Q: What does r²SCAN+U give for tetragonal MnPtSnO$_6$ (P4$_2$nm)?
A: The vibrational free energy (50 K) is 76 meV/atom, the vibrational free energy (100 K) is 75 meV/atom, the vibrational free energy (200 K) is 68 meV/atom, the vibrational free energy (298 K) is 54 meV/atom, the vibrational free energy (600 K) is -22 meV/atom and the vibrational free energy (1000 K) is -177 meV/atom.

Task: estimate the r²SCAN and r²SCAN+rVV10 result for tetragonal AgAlGeSe$_4$ (I-4) (remark: signs depend on the cell's orientation).
Answer: electrons' part of the Pockels coefficient (r41) 3.56 pm/V, electrons' part of the Pockels coefficient (r63) 3.65 pm/V, electrons' part of the Pockels coefficient (r51) -0.14 pm/V and electrons' part of the Pockels coefficient (r13) -0.15 pm/V

Q: What does r2SCAN give for L21 SmAg2In?
A: The rms displacement along one axis at 298 K (Sm) is 0.106 Å, the rms displacement along one axis at 298 K (Ag) is 0.136 Å and the rms displacement along one axis at 298 K (In) is 0.101 Å.

Task: estimate the HSE06 + spin-orbit coupling result for tetragonal ordered CdSn$_{0.5}$Ge$_{0.5}$As$_2$ (I-4).
Answer: undoped conductivity over relaxation time (a, 300 K) 0.00034 ×10¹⁸ per Ω m s, undoped conductivity over relaxation time (a, 600 K) 0.049 ×10¹⁸ per Ω m s, undoped conductivity over relaxation time (a, 900 K) 0.32 ×10¹⁸ per Ω m s, undoped conductivity over relaxation time (c, 300 K) 0.00044 ×10¹⁸ per Ω m s, undoped conductivity over relaxation time (c, 600 K) 0.058 ×10¹⁸ per Ω m s and undoped conductivity over relaxation time (c, 900 K) 0.37 ×10¹⁸ per Ω m s